Q: What does PBEsol ΔSCF on r²SCAN geometries give for an added N atom (bonded to 1 Ti at 1.90 Å and 2 Hf at 1.95 to 2.14 Å; 2.1 Å into the monoclinic HfO2(010) from the electrode's outer plane) at N on O's site (2.1 Å into the monoclinic HfO2(010) from the electrode's outer plane) in a stack of monoclinic HfO2(010) between TiN(001) electrodes (remark: atoms' shifts narrowly missed their lab check; one small model of the interface; the stack has a lower, rebuilt form; includes a wider rearrangement of the stack; atoms move off their sites)?
A: The N 1s BE (vs. E$_{F}$, calibrated to one measured line) is 396.01 eV, the E$_{B}$(N 1s) − mean E$_{B}$(N 1s, defect-free electrode interior) is -1.25 eV, the ΔE$_{init}$(N 1s) relative to the mean binding energy inside the electrode of the defect-free cell is -1.58 eV and the N 1s final-state shift vs. the mean peak position in the electrode interior in the absence of the defect is 0.33 eV.

Q: What does HSE06//r²SCAN+rVV10 give for the reaction O(surface) + 2 HF(g) → 2 F(surface) + H2O(g) on fluorinated MgO(111) surface (13.1 bridging F/nm²) after substitution of 6.6 O/nm² with 2 F per O (0.92 nm² cell) (remark: not checked against measurements; a rebuilt layer, which a real surface needn't reach)?
A: The ΔE$_{r}$ averaged over coverage from 0 to this value is -1.67 eV and the average reaction energy from 4.4 per nm² to this coverage is -1.94 eV.

Task: estimate the harmonic transition-state theory on rev-vdW-DF2 result for the surface reaction N(CH$_{3}$)$_{2}$_ads → CH$_{3}$NCH$_{2}$_ads + H_ads on NiAl(110), Al/Ni termination (remark: this method missed its lab check on barriers).
Answer: decadic logarithm of the forward rate coefficient in s⁻¹ at 200 °C 5.2, decadic logarithm of the forward rate coefficient in s⁻¹ at 300 °C 6.5, decadic logarithm of the forward rate coefficient in s⁻¹ at 400 °C 7.4 and log10 k$_{b}$ (s⁻¹ per site, unit coverages) at 300 °C 7.4

Q: What does DFT-r2SCAN give for wurtzite GaN with Li on 8.33% of the cation sites and Hf on 16.7% of the cation sites (stress-free, one quasi-random Ga36Hf8Li4N48 cell) (remark: not checked against measurements)?
A: The static dielectric constant in the c-plane, strain-clamped is 10.46 and the static dielectric tensor component ε$_{33}$ at fixed strain is 12.31.

Q: What does DD-RSH-CAM give for sodium substituting for titanium (Na$_\text{Ti}$) in tetragonal TiPbO$_{3}$ (P4mm) (remark: a charge may not be stable)?
A: The (−/2−) thermodynamic transition level above the valence band edge is 0.56 eV, the (−/2−) thermodynamic transition level below the conduction band edge is 3.32 eV, the (2−/3−) thermodynamic transition level above the valence band edge is 0.70 eV and the (2−/3−) thermodynamic transition level below the conduction band edge is 3.18 eV.

Task: estimate the PBEsol on rescaled r²SCAN geometries result for a free-standing (0001) slab, 1.07 nm thick, of Ru (P6$_{3}$/mmc) (5 atomic layers, with 7.9 F atoms/nm² adsorbed in an ordered layer on the top face, 300 K, current along [11-20]) (remark: not checked against measurements).
Answer: conductance per unit width in the ballistic limit 19.5 G₀/nm, Sharvin conductance per unit area 1.43 ×10¹⁵ S/m², ratio of ballistic conductance per cross-sectional area to that of the bulk 0.969, conductivity relative to bulk at the same constant relaxation time 0.716 and ballistic conductance normalized to the clean-film value in the same crystallographic direction 0.788

Task: estimate the transition-state theory on rev-vdW-DF2//r²SCAN+rVV10 result for the reaction AlMe3 → AlMe2* + Me* (AlMe3 = trimethylaluminium) at a full inhibitor layer of (dimethylamino)trimethylsilane (bound by SiMe3(NMe2) + H* → SiC3H9* + C2H7N; 2.7 per nm²) on amorphous Al2O3 with 7.2 OH per nm² (1.11 nm² cell, gas at 10 Pa) (remark: not checked against measurements; a higher saddle may lie on the way; no saddle was found; one patch of a glass that a learned potential made; the product can fall back, so it assumes a further step that takes 1 s; the products lie above the transition state; the slab has a lower form; with estimated vibrations).
Answer: log10 of net reaction events per site per second at 150 °C, disregarding competing reactions -19.8, log10 of net reaction events per site per second at 250 °C, disregarding competing reactions -19.0 and log10 of net reaction events per site per second at 350 °C, disregarding competing reactions -18.5

Task: estimate the LDA on r²SCAN+rVV10 geometries result for a wurtzite Al$_{0.67}$Sc$_{0.33}$N(0001) thin-film capacitor with its top and bottom W(110) electrodes shorted together (8 cation planes thick, ordered alloy with zigzag chains of the rarer cation, bcc W strained to fit the film, abrupt single-domain model) (remark: the same calculation in r2SCAN+rVV10 missed its lab check; includes any change in the interface's bonding).
Answer: Φ$_{n}$(P away from electrode) − Φ$_{n}$(P toward electrode) -0.45 eV

Task: estimate the optB88-vdW//rev-vdW-DF2 result for SiHBr3 adsorbed on Si-terminated Mo3Si(110) (remark: the same calculation in rev-vdW-DF2 missed its lab check; some starts fell apart, so it may be short-lived).
Answer: adsorption energy (negative values indicate binding) -0.66 eV and formation energy relative to HBr(g), SiH$_{4}$(g) and H$_{2}$(g) -3.02 eV

Task: estimate the r²SCAN+rVV10 result for a substrate-free Hf$_{0.5}$Zr$_{0.5}$O$_{2}$ film 4 cation layers thick, cut parallel to the (-101) plane of the monoclinic P21/c crystal (Hf and Zr in alternate planes, bare) (remark: not checked against measurements; the film left that phase as it relaxed, and what it became depends on the search).
Answer: average nearest-neighbour bond length in cation plane 1 counted inwards from the surface (mean of upper and lower faces) 2.051 Å and average nearest-neighbour bond length in cation plane 2 counted inwards from the surface (mean of upper and lower faces) 2.162 Å

Task: estimate the LDA on r²SCAN+rVV10 geometries result for a free-standing (110) slab of tetragonal (P42/nmc) HfO$_{2}$ with 4 cation layers (indexed on a 3.6 × 3.6 × 5.2 Å cell, in-plane lattice relaxed, with areas as cut, bare, held to its symmetry) (remark: not checked against measurements).
Answer: E(parent bulk) − E(monoclinic P21/c bulk) 114.6 meV per cation

Task: estimate the rev-vdW-DF2 result for the reaction MoCl5* → MoCl4* + Cl* on Mo(110) precovered with 10.7 O per nm² (1.12 nm² cell) (remark: this method missed its lab check on clean surfaces' barriers; the layer has a lower arrangement that the search missed; the layer rearranges into a higher form than its reference, and a lower one may exist; the clean surface's value is doubtful; further bonds break past the saddle).
Answer: transition-state destabilization relative to the clean surface, both energies referenced to the gas (positive = less stable) 4.25 eV

Task: estimate the rev-vdW-DF2 on r²SCAN+rVV10 geometries result for the reaction P=O + NH3 → P(NH2)-OH of one molecule with one P=O bond in phosphosilicate glass with one P to eight Si (modelled as Si32P4O74) (at one 1.46 Å bond picked as typical, with the attacked P bonded to O at 1.46, O at 1.55, O at 1.57 and O at 1.57 Å, and the double bond's O to 1 P) (remark: barely checked against measurements; the glass is a bond-switching model; probably about 0.2 eV too low, to judge by coupled cluster on molecules).
Answer: barrier height ΔE‡ relative to the infinitely separated molecule and glass 1.32 eV

Q: What does r²SCAN+rVV10 give for wurtzite GaN with In on 8.33% of the cation sites ((0001) film at 0% biaxial strain, one quasi-random Ga44In4N48 cell)?
A: The ρ is 6.254 g/cc, the effective polar phonon wavenumber perpendicular to c is 546 cm⁻¹ and the effective polar-mode frequency along the c-axis is 523 cm⁻¹.

Task: estimate the CCSD(T)//PBE0-D3(BJ) result for the gas-phase reaction ZnH(OEt) → Zn + EtOH (remark: not checked against measurements).
Answer: enthalpy change of the reaction at 298 K 35.6 kJ mol⁻¹

Task: estimate the a collision-limit estimate on ωB97M(2)//PBE0-D3(BJ) with Lindemann falloff result for the gas-phase reaction CH3N(CH3)CH2CHCH2 → N(CH3)2 + CH2CHCH2 (remark: not checked against measurements).
Answer: upper bound on the rate constant as log10(k/s⁻¹), 300 °C, 100 Pa N$_{2}$ -5.6

Q: What does PBE0-D3(BJ)//ωB97X-D3(BJ) give for the gas-phase ion-pair formation e⁻ + c-C4H3F5 → C4H2F5⁺ (SMILES FC1[CH]C(F)(F)C1(F)F) (rearranged) + H⁻ + e⁻ (parent molecule: 1,1,2,2,3-pentafluorocyclobutane) (remark: not checked against measurements)?
A: The thermochemical reaction threshold ΔE(0 K) is 11.69 eV.

Q: What does r²SCAN-D4/SMD//B3LYP-D4 give for the aqueous oxidation of the Si-H bond of Si(OSiH3)(SiH3)2-H (a cluster model of silicon's native oxide) by H2O2 (3 further explicit waters, etchant at 1 mol/L, multistep oxidation) (remark: this method missed its lab check; the change with temperature is unreliable)?
A: The log10 k (Eyring, per bond, k in s⁻¹, 80 °C, 1 M etchant) is 0.0.

Task: estimate the PBEsol on r²SCAN geometries result for nickel substituting for silicon (Ni$_\text{Si}$) in TiSi$_{2}$ (Fddd) (rich limits set by the pure elements or spontaneous vacancies, ignoring other compounds) (remark: not checked against measurements).
Answer: solution energy of Ni under Ti-rich conditions, relative to bulk Ni 0.33 eV and solution energy of Ni under Si-rich conditions, relative to bulk Ni 1.34 eV

Task: estimate the HSE06 ΔSCF on HSE06+D3(BJ) geometries result for an O atom (bonded to 4 Al at 1.83 to 2.14 Å; 4.3 Å into the amorphous Al2O3 from the interface) in a stack of amorphous Al$_{2}$O$_{3}$/monolayer MoS$_{2}$ stack (remark: atoms' shifts narrowly missed their lab check; one small model of the interface).
Answer: ΔE$_{B}$(O 1s) referenced to the average line position inside the a-Al$_{2}$O$_{3}$ layer 0.07 eV

Task: estimate the r²SCAN+rVV10 result for the reaction Zn* + 2 F* + 2 CH3OH(g) → Zn vacancy + Zn(OCH3)2(g) + 2 HF(g) at a top Zn atom (originally bonded to 4 F and 1 O) on fluorinated (10-10)-oriented wurtzite ZnO, fluorine areal density 11.9×10¹⁴ cm⁻² (1.34 nm² cell) (remark: this method missed its lab check on which materials etch; the surface is metastable, as it has a lower form).
Answer: net reaction energy per atom removed 3.54 eV

Q: What does DFT-r2SCAN give for wurtzite-structure Ga$_{0.75}$Sc$_{0.25}$N with 4.17% of its cation sites occupied by Y (stress-free, one quasi-random Ga34Sc12Y2N48 cell, uniform polarization reversal through the layered hexagonal structure)?
A: The P$_{s}$ = ΔP/2 along the c axis is 117.3 μC/cm2.

Q: What does transition-state theory on RPBE//r²SCAN+rVV10 give for the reaction AsHC(CH3)3* → AsH2* + CH2C(CH3)2(g) (β-hydride elimination; the group's β H atom goes to the As atom that bore the alkyl) at the two atoms of one dimer (Ge-AsHC(CH3)3 and Ge-H) on otherwise H-covered Si(001)-2×1, with its top layer of Ge (2.36 nm² cell) (remark: not checked against measurements; a lower path may exist; a structure isn't fully relaxed)?
A: The log10 of k in 1/s for the activated step at a temperature of 400 °C is 1.6, the log10 of k in 1/s for the activated step at a temperature of 600 °C is 4.5, the log10 of k in 1/s for the activated step at a temperature of 800 °C is 6.3 and the log10 of k in 1/s for the activated step at a temperature of 1000 °C is 7.5.

Task: estimate the r²SCAN + T-matrix and Boltzmann transport result for iron substituting for gallium (Fe$_\text{Ga}$) in GaInZnO$_{4}$ (R3m) (ordered model, charge +1, 4 unpaired electrons, no free-carrier scattering, 1e20 defects/cm³, averaged over directions) (remark: this method missed its lab check on dopants that give free carriers; the defect's scattering is probably a little low; leaves out scattering by the defect's spin or reorientation; the change in the bonds probably reaches beyond the atoms calculated; the real, disordered material conducts heat much less well).
Answer: phonon thermal conductivity k$_{ph}$ at 300 K for a Casimir length of 20 nm 5.54 W m-1 K-1, phonon thermal conductivity k$_{ph}$ at 300 K for a Casimir length of 100 nm 9.93 W m-1 K-1 and phonon thermal conductivity k$_{ph}$ at 300 K for a Casimir length of 1000 nm 16.9 W m-1 K-1